{"compound": "bare Ru(0001) surface", "system": "ordered monolayer of the thiol C11H22S (R-SH → RS* + ½ H2, R = undec-10-enyl), 3.97 molecules per nm², 1 per cell", "method": "rev-vdW-DF2", "remark": "this kind of calculation missed its lab check; such changes were mostly too negative", "Φ_coated − Φ_uncoated [eV]": -2.04}
{"compound": "clean (1̄11) surface of monoclinic ZrO₂", "system": "ordered monolayer of the phosphonic acid C12H27O3P (R-PO(OH)2 → RPO3H* + H*, R = dodecyl, H* on a surface anion), 4.51 molecules per nm², 2 per cell", "method": "BEEF-vdW on rev-vdW-DF2 geometries", "remark": "this kind of calculation missed its lab check; such changes were mostly too negative; a proton has passed between the heads, so the equation gives their average form", "work function change upon coating (vacuum level shift, no band bending) [eV]": -0.95}
{"compound": "bare Cu(100)", "system": "ordered monolayer of the carboxylic acid C3H6O2 (R-COOH → RCOO* + ½ H2, R = ethyl), 4.51 molecules per nm², 2 per cell", "method": "BEEF-vdW on rev-vdW-DF2 geometries", "remark": "this kind of calculation missed its lab check; such changes were mostly too negative", "Φ_coated − Φ_uncoated [eV]": -0.66}
{"compound": "pristine anatase TiO₂(101)", "system": "ordered monolayer of the thiol C12H26S (R-SH → RS* + H*, R = dodecyl, H* on a surface anion), 3.45 molecules per nm², 2 per cell", "method": "r2SCAN+rVV10 on rev-vdW-DF2 geometries", "remark": "this kind of calculation missed its lab check; such changes were mostly too negative; protons moved, so the layer isn't quite the equation's product", "work function change upon coating (vacuum level shift, no band bending) [eV]": -1.65}
{"compound": "pristine α-Al₂O₃(0001)", "system": "ordered monolayer of the phosphonic acid C6H7O3P (R-PO(OH)2 → RPO3H* + H*, R = phenyl, H* on a surface anion), 3.41 molecules per nm², 2 per cell", "method": "rev-vdW-DF2", "remark": "this kind of calculation missed its lab check; such changes were mostly too negative; protons moved, so the layer isn't quite the equation's product; includes a rearrangement of the surface", "work function change upon coating (vacuum level shift, no band bending) [eV]": -0.70}
{"compound": "bare Mo(110) surface", "system": "ordered monolayer of the amine C18H39N (R-NH2 → RNH2*, R = octadecyl), 4.09 molecules per nm², 2 per cell", "method": "BEEF-vdW on rev-vdW-DF2 geometries", "remark": "this kind of calculation missed its lab check; such changes were mostly too negative", "Φ_coated − Φ_uncoated [eV]": -2.47}
{"compound": "bare Au(111) surface", "system": "ordered monolayer of the alkyne C10H18 (R-C≡CH → RCC* + ½ H2, R = octyl), 4.58 molecules per nm², 1 per cell", "method": "optB88-vdW on rev-vdW-DF2 geometries", "remark": "this kind of calculation missed its lab check; such changes were mostly too negative; noisy by about 0.05 eV; without the herringbone reconstruction", "Φ_coated − Φ_uncoated [eV]": -2.14}
{"compound": "clean (1̄11) surface of monoclinic HfO₂", "system": "ordered monolayer of the thiol C7H8S (R-SH → RS* + H*, R = benzyl, H* on a surface anion), 2.29 molecules per nm², 1 per cell", "method": "rev-vdW-DF2", "remark": "this kind of calculation missed its lab check; such changes were mostly too negative", "work function change upon coating (vacuum level shift, no band bending) [eV]": -0.59}
{"compound": "bare Cu2O(111)", "system": "ordered monolayer of the phosphonic acid C6H7O3P (R-PO(OH)2 → RPO3H* + H*, R = phenyl, H* on a surface anion), 3.23 molecules per nm², 1 per cell", "method": "rev-vdW-DF2", "remark": "this kind of calculation missed its lab check; such changes were mostly too negative; a non-stoichiometric surface may be more stable; includes a rearrangement of the surface", "work function change upon coating (vacuum level shift, no band bending) [eV]": -1.02}
{"compound": "bare TiN(100)", "system": "ordered monolayer of the phosphonic acid C6H7O3P (R-PO(OH)2 → RPO3* + H2, R = phenyl), 3.74 molecules per nm², 1 per cell", "method": "r2SCAN+rVV10 on rev-vdW-DF2 geometries", "remark": "this kind of calculation missed its lab check; such changes were mostly too negative", "Φ_coated − Φ_uncoated [eV]": 0.57}
{"compound": "bare Co(0001) surface", "system": "ordered monolayer of the alkyne C14H26 (R-C≡CH → RCC* + ½ H2, R = dodecyl), 5.44 molecules per nm², 2 per cell", "method": "BEEF-vdW on rev-vdW-DF2 geometries", "remark": "this kind of calculation missed its lab check; such changes were mostly too negative", "Φ_coated − Φ_uncoated [eV]": -1.22}
{"compound": "bare W(110)", "system": "ordered monolayer of the phosphonic acid C4H11O3P (R-PO(OH)2 → RPO3* + H2, R = butyl), 4.04 molecules per nm², 2 per cell", "method": "rev-vdW-DF2", "remark": "this kind of calculation missed its lab check; such changes were mostly too negative", "Φ_coated − Φ_uncoated [eV]": -1.73}
{"compound": "bare monoclinic WO3(001)", "system": "ordered monolayer of the amine C10H6F17N (R-NH2 → RNH2*, R = 1H,1H,2H,2H-perfluorodecyl), 1.84 molecules per nm², 1 per cell", "method": "BEEF-vdW on rev-vdW-DF2 geometries", "remark": "this kind of calculation missed its lab check; such changes were mostly too negative", "work function change upon coating (vacuum level shift, no band bending) [eV]": -0.50}
{"compound": "silanol-terminated alpha-quartz SiO₂(0001) (9.7 OH nm⁻², all geminal)", "system": "ordered monolayer of the silanetriol C6H7F9O3Si (O-H* + R-Si(OH)3 → O-Si(OH)2R* + H2O, R = 1H,1H,2H,2H-perfluorohexyl), 2.44 molecules per nm², 1 per cell", "method": "r2SCAN+rVV10 on rev-vdW-DF2 geometries", "remark": "this kind of calculation missed its lab check; such changes were mostly too negative; the silanes aren't cross-linked", "work function change upon coating (vacuum level shift, no band bending) [eV]": 1.03}
{"compound": "bare Ag(111)", "system": "ordered monolayer of the carboxylic acid C19H38O2 (R-COOH → RCOO* + ½ H2, R = octadecyl), 4.63 molecules per nm², 1 per cell", "method": "r2SCAN+rVV10 on rev-vdW-DF2 geometries", "remark": "this kind of calculation missed its lab check; such changes were mostly too negative", "Φ_coated − Φ_uncoated [eV]": -0.41}
{"compound": "bare wurtzite ZnO(10-10)", "system": "ordered monolayer of the phosphonic acid C4H11O3P (R-PO(OH)2 → RPO3H* + H*, R = butyl, H* on a surface anion), 3.98 molecules per nm², 2 per cell", "method": "rev-vdW-DF2", "remark": "this kind of calculation missed its lab check; such changes were mostly too negative; a proton has passed between the heads, so the equation gives their average form", "work function change upon coating (vacuum level shift, no band bending) [eV]": -0.30}